First-principles data

Calculations on Y$_2$IrSi (Amm2) with r²SCAN yield a density of states within about 0.2 eV of the Fermi energy of 0.629 states/eV per atom and an average Fermi velocity of 3.339 10⁵ m/s.

Calculations on NbRu$_2$Pt (P4/mmm) (shear strain of +3.38% between the [100] and [001] directions) with WC yield a density of states within about 0.2 eV of the Fermi energy of 0.776 states/eV per atom, an average Fermi velocity of 4.584 10⁵ m/s, a strain energy per atom of 11.55 meV/atom and a shear stress component of 7.481 GPa.

With HSEsol, we obtain for NbAs (R3m) a density of states within about 0.2 eV of the Fermi energy of 0.386 states/eV per atom and an average Fermi velocity of 3.968 10⁵ m/s.

Calculations on Sc$_3$O (R$\bar{3}$c) with r²SCAN yield a density of states within about 0.2 eV of the Fermi energy of 1.049 states/eV per atom.

Calculations on PdSi (Cmcm) with HSE yield a density of states within about 0.2 eV of the Fermi energy of 0.242 states/eV per atom and an average Fermi velocity of 6.637 10⁵ m/s.

Calculations on Nb2Mn3Si (R-3m) with LDA yield a density of states within about 0.2 eV of the Fermi energy of 1.167 states/eV per atom, a spin polarisation near the Fermi level of 46.47 % and a maximum local spin moment of 0.920 Bohr magnetons.

With vdW-DF-cx, we obtain for CaAlSi (I4$_1$md) a density of states within about 0.2 eV of the Fermi energy of 0.359 states/eV per atom.

With HSE, we obtain for Cu$_2$Co (P$\bar{3}$m1) a density of states within about 0.2 eV of the Fermi energy of 0.344 states/eV per atom, a spin polarisation near the Fermi level of -21.95 % and a maximum local spin moment of 2.059 Bohr magnetons.

With MS2, we obtain for CaPdAgSi2 (I-4m2) a density of states within about 0.2 eV of the Fermi energy of 0.437 states/eV per atom.

With HSEsol, we obtain for SrIn$_2$H$_2$ (P$\bar{3}$m1) a density of states within about 0.2 eV of the Fermi energy of 0.035 states/eV per atom, a shear modulus (VRH average) of 31.86 GPa, a polycrystalline Young's modulus (Hill) of 76.12 GPa, a C11 of 109.5 GPa, a C12 of 36.67 GPa and a C13 of 16.11 GPa.

With r²SCAN+rVV10, we obtain for IrSn$_2$ (I4/mcm) a density of states within about 0.2 eV of the Fermi energy of 0.327 states/eV per atom.

Calculations on Ti$_2$TaB$_6$ (P6/mmm) with optB88-vdW yield a density of states within about 0.2 eV of the Fermi energy of 0.226 states/eV per atom.

Calculations on Sc$_2$NiPd (P4/mmm) with optB88-vdW (remark: doubtful) yield a density of states within about 0.2 eV of the Fermi energy of 0.635 states/eV per atom.

With TM, we obtain for MgRh$_2$B$_2$ (I4/mmm) a density of states within about 0.2 eV of the Fermi energy of 0.141 states/eV per atom.

With GGA-PBEsol, we obtain for Y5Co4Cu (P4/mmm) (on the lattice of Sc5Co4Cu) (remark: doubtful) a density of states within about 0.2 eV of the Fermi energy of 0.562 states/eV per atom.

With r²SCAN, we obtain for ZrTaC$_2$ (R$\bar{3}$m) a density of states within about 0.2 eV of the Fermi energy of 0.271 states/eV per atom, an average Fermi velocity of 7.640 10⁵ m/s, an intraband plasma frequency ω$_p$ (isotropic average) of 6.223 eV, a basal-plane Drude plasma energy ħω_p of 6.080 eV, a free-carrier plasma energy in the c direction of 6.500 eV and a direction-averaged ρλ of 10.54 10⁻¹⁶ Ω m².